First-principles data

1. rhombohedral CaO<sub>12</sub>Pd<sub>2</sub>Sr<sub>7</sub> (R32), electron carriers: r2SCAN + spin-orbit coupling S at carrier concentration 1e+18 cm⁻³ and T = 300 K -759 uV/K, S at carrier concentration 1e+19 cm⁻³ and T = 300 K -561 uV/K, S at carrier concentration 1e+20 cm⁻³ and T = 300 K -364 uV/K, S at carrier concentration 1e+21 cm⁻³ and T = 300 K -174 uV/K
2. Mg5SeS4 (I4/mmm), holes: HSE06 + spin-orbit coupling S at carrier concentration 1e+18 cm⁻³ and T = 300 K 581 uV/K, S at carrier concentration 1e+19 cm⁻³ and T = 300 K 386 uV/K, S at carrier concentration 1e+20 cm⁻³ and T = 300 K 208 uV/K, S at carrier concentration 1e+21 cm⁻³ and T = 300 K 79 uV/K
3. hexagonal AuBiYb (P6<sub>3</sub>mc), free holes: r2SCAN + spin-orbit coupling (remark: The undoped crystal's own electrons and holes change the coefficient by 10 μV/K or more up to 10²¹ per cm³ at 300 K, up to 10²¹ at 600 K and up to 10²¹ at 900 K, and the second set's often at heavier doping and lower temperature too. Those values, of which some even have their sign reversed, hang on the overlap, and on giving electrons and holes the same relaxation time. r2SCAN can close a real gap) S at carrier concentration 1e+18 cm⁻³ and T = 300 K -87 uV/K, S at carrier concentration 1e+19 cm⁻³ and T = 300 K -87 uV/K, S at carrier concentration 1e+20 cm⁻³ and T = 300 K -88 uV/K, S at carrier concentration 1e+21 cm⁻³ and T = 300 K -72 uV/K
4. KYTe2 (R-3m), holes: HSE06 + spin-orbit coupling S at carrier concentration 1e+18 cm⁻³ and T = 300 K 392 uV/K, S at carrier concentration 1e+19 cm⁻³ and T = 300 K 205 uV/K, S at carrier concentration 1e+20 cm⁻³ and T = 300 K 74 uV/K, S at carrier concentration 1e+21 cm⁻³ and T = 300 K 23 uV/K